DFT results

KMo6Se2S10 (P-1) by r2SCAN meta-GGA => ρ 4.02 g/cm³, cohesive energy of the solid 4.54 eV atom⁻¹, N(E_F) 0.351 per eV per atom
PbVNi2 (P4/nmm, #129) by r2SCAN meta-GGA => calculated bandgap 0.00 eV
Sn3Te4 (R-3m) by r2SCAN+rVV10 => modulus of rigidity (G) 9 GPa, Young's modulus E 24 GPa
Hg3Cd8MoAsTe8Se3 (P1), (-111) surface by r2SCAN+rVV10 => E_surf 0.33 J m⁻²
SbOF3 (P2_1/m, #11) by r2SCAN+rVV10 => modulus of rigidity (G) 27 GPa, Young's modulus E 64 GPa
TaO (111) surface (Pm-3m, #221) by r2SCAN meta-GGA => work function Φ 4.45 eV
Ti3Te2O12 (11-20) surface (R-3, #148) by r2SCAN meta-GGA => E_vac − E_VBM 5.84 eV
HfGe7O16 (Fmmm, #69) by r2SCAN meta-GGA => compression modulus 246 GPa
TaHf2MgN4 (P4/mmm, #123) by r2SCAN meta-GGA => compression modulus 276 GPa
Rb2Pt2In (Immm), (001) surface by r2SCAN+rVV10 => work function Φ 1.68 eV
Ni3CoSi8 (I4/mmm, #139), interstitial H atom (H_i) by r2SCAN meta-GGA => total magnetic moment of the cell with one extra H atom relative to the pristine cell 0.00 μ_B
VHfSi2 (Pbam, #55) by r2SCAN meta-GGA => maximum local moment m_max 0.65 μ_B, saturation magnetization 0.06 T, absolute DOS spin polarization at E_F 19 %
Nb12K5O32 (P2/m, #10) by r2SCAN meta-GGA => calculated bandgap 0.00 eV
Hg6Zr13N8 (R-3m, #166) by r2SCAN meta-GGA => ΔH_f -1.25 eV atom⁻¹
NiLaSi (210) surface (P2_13, #198), no spin by r2SCAN meta-GGA => work function Φ 3.59 eV
Ba2Ti3NbAs4O2 (Cmmm) by r2SCAN meta-GGA => ΔH_f -1.71 eV atom⁻¹
Pt4Ge2SiB (P2_1, #4) by DFT (PBEsol) => ΔH_f -0.45 eV atom⁻¹
ThNH (R-3m) by r2SCANh => ΔH_f -1.48 eV atom⁻¹
Ti4WGe3 (I4/mcm), (411) surface by r2SCAN meta-GGA => work function Φ 4.01 eV
Ru8ThNd7O24 (Pm, #6) by r2SCAN meta-GGA => atomic volume 12.2 Å³ per atom
Os3RuP8 (10-1) surface (P2/m, #10) by r2SCAN meta-GGA => E_surf 2.12 J m⁻²
AlCoO3 (R32, #155) by TASK => calculated TASK lowest direct band gap minus fundamental band gap 0.11 eV
NdSe2 (P2_1/c, #14) by r2SCAN+rVV10 => ΔH_f -1.92 eV atom⁻¹
In2Ga13SbO24 (P1) by r2SCANh => calculated bandgap 2.16 eV
Al4MgAs4S (R3m, #160) by HSE06 hybrid DFT => calculated bandgap 1.95 eV
ULa7Tl16Cl40 (Cm, #8) by r2SCAN+rVV10 => atomic volume 28.2 Å³ per atom
YbSiAs2 (I-42d, #122) by r2SCAN meta-GGA => magnetic moment per atom 0.00 Bohr magnetons per atom
Ni6ZrHf (Fm-3m, #225) by DFT (PBEsol) => compression modulus 196 GPa
Ba3NaSiS3 (I-43m, #217), neutral S vacancy defect (Vac_S), S-rich by r2SCAN meta-GGA => formation enthalpy 4.72 eV
Cu3PSe4 (I-42m, #121) by r2SCAN meta-GGA => ρ 5.46 g/cm³, energy relative to the most stable decomposition products -14 meV per atom, cohesive energy of the solid 3.35 eV atom⁻¹
MoTeO6 (P2_1, #4) by r2SCAN+rVV10 => ΔH_f -1.53 eV atom⁻¹
Nb2O5 (C2, #5) by HSE06 hybrid DFT => ΔH_f -2.75 eV atom⁻¹ [experimental value: Nb2O5 (phase not stated): formation enthalpy = -455.2 kcal/mol (298 K, combustion calorimetry)]